Calculated properties

According to vdW-DF3-opt2, Bi2CaBaLi2 (P-3m1, trigonal) has a minimum optical phonon frequency ω_min at the Γ point (imaginary modes negative) of 61.68 cm⁻¹.